| Crystal | Space group | Theory | Remark | E$_{mix}$ (ref. In$_3$GaAs$_2$Sb$_2$ and In$_3$AlAs$_2$Sb$_2$, both R3m) [meV per atom] |
|---|---|---|---|---|
| In$_6$AlGaAs$_4$Sb$_4$ | Pm | LAK | doubtful: it includes the strain energy of another functional's geometry | 0.312 |